Calculated properties

When a nanosheet of niobium tin sulfide (NbSn$_{2}$S$_{6}$) (space group C2/m, #12) (1 layer thick) is calculated with r²SCAN+rVV10, the density of states within about 0.2 eV of the Fermi level is 0.199 states/eV per atom.